First-principles data

Q: What does r²SCAN give for BiTa7O19 (P-6c2)?
A: The enthalpy of formation is -2.95 eV per atom.

Task: estimate the r²SCAN result for LuFe2 (P63/mmc).
Answer: enthalpy of formation -0.04 eV per atom

Q: What does r²SCAN give for SnZnSb2 (I-42d, tetragonal)?
A: The enthalpy of formation is -0.11 eV per atom.

Task: estimate the r²SCAN result for Gd3Co3Ga (Cmcm).
Answer: enthalpy of formation -0.22 eV per atom

Q: What does r²SCAN give for Nb3Pd (Pm-3n)?
A: The enthalpy of formation is -0.16 eV per atom.

Q: What does r2SCAN+D4 give for Au2Sb3 (P6_3/mmc, hexagonal)?
A: The enthalpy of formation is -0.02 eV per atom.

Q: What does r²SCAN give for Ti3Au (Cmcm)?
A: The enthalpy of formation is -0.29 eV per atom.

Q: What does r²SCAN give for Ti2ReRh (Fm-3m)?
A: The enthalpy of formation is -0.73 eV per atom.

Q: What does r²SCAN give for MgZrB2O6 (R-3, rhombohedral)?
A: The enthalpy of formation is -3.04 eV per atom.

Task: estimate the r²SCAN result for NbKAs2O8 (P2_1/c, monoclinic).
Answer: enthalpy of formation -1.92 eV per atom

Q: What does r2SCAN+rVV10 give for RhCr3N (Pm-3m, cubic)?
A: The enthalpy of formation is -0.36 eV per atom.

Task: estimate the r2SCANh result for HgTe (F-43m, cubic) (no spin).
Answer: enthalpy of formation -0.24 eV per atom
Experiment gives HgTe (F-43m) a formation enthalpy of -7.6 kcal/mol (298 K).

Task: estimate the r²SCAN result for Sn2Ba3 (P4_32_12, tetragonal).
Answer: enthalpy of formation -0.80 eV per atom

Task: estimate the r2SCAN+rVV10 result for Sr6Nb2O11 (P1).
Answer: enthalpy of formation -3.20 eV per atom

Task: estimate the r²SCAN result for Hg3PtCs (Pm-3m, cubic).
Answer: enthalpy of formation -0.35 eV per atom

Task: estimate the r²SCAN result for Sc2C (P-3m1, trigonal).
Answer: enthalpy of formation -0.54 eV per atom

Task: estimate the r²SCAN result for CuAl5 (P4/mmm).
Answer: enthalpy of formation -0.06 eV per atom

Task: estimate the r2SCAN+rVV10 result for ordered In0.25Al0.75Sb (P-43m, cubic).
Answer: enthalpy of formation -0.22 eV per atom

Task: estimate the r²SCAN result for GaCd3O4 (I-42m, tetragonal).
Answer: enthalpy of formation -1.38 eV per atom

Task: estimate the r²SCAN result for UBa2As3 (C2/m, monoclinic).
Answer: enthalpy of formation -1.27 eV per atom

Task: estimate the HSE06 result for CaTi2SnO6 (Pmn21).
Answer: enthalpy of formation -2.75 eV per atom

Q: What does r2SCANh give for NaZn2GaTe4 (I-42m)?
A: The enthalpy of formation is -0.64 eV per atom.

Task: estimate the r²SCAN result for ZnBe2Zr2 (Cmmm, orthorhombic).
Answer: enthalpy of formation -0.26 eV per atom

Task: estimate the r2SCAN+rVV10 result for BeAg2GeS4 (I-42m, tetragonal).
Answer: enthalpy of formation -0.48 eV per atom

Q: What does r²SCAN give for Y3As2Te (P-3m1, trigonal)?
A: The enthalpy of formation is -1.79 eV per atom.

Task: estimate the r²SCAN result for In2MoO6 (P42/mnm).
Answer: enthalpy of formation -1.89 eV per atom

Q: What does r2SCAN+rVV10 give for SnPtYLi (F-43m, cubic)?
A: The enthalpy of formation is -1.00 eV per atom.

Q: What does r²SCAN give for Co6MnSi (Amm2, orthorhombic)?
A: The enthalpy of formation is -0.17 eV per atom.

Task: estimate the HSEsol result for Cu2SnSeS2 (Cc).
Answer: enthalpy of formation -0.44 eV per atom

Q: What does optB86b-vdW give for Ge2Se3 (P2_1/c, monoclinic)?
A: The enthalpy of formation is -0.14 eV per atom.

Task: estimate the r²SCAN result for YTi2Fe9 (R-3m).
Answer: enthalpy of formation -0.11 eV per atom

Task: estimate the r2SCAN+rVV10 result for VCdAgO4 (Pnma, orthorhombic).
Answer: enthalpy of formation -1.79 eV per atom